Simulation summary

Q: What does DFT-PBEsol give for Mo₃Fe₃Sn₂ (space group Amm2) (+1.2% [001] uniaxial strain)?
A: The volume is 15.2 Å³ per atom.